gaseous Ir(acac)(chd), name: (acetylacetonato)(1,3-cyclohexadiene)iridium; PBE0-D3(BJ)//ωB97X-D3(BJ) (remark: not checked against measurements); vertical IP: 6.97 eV; AIE: 6.80 eV; adiabatic EA: 0.20 eV; anion VDE: 0.42 eV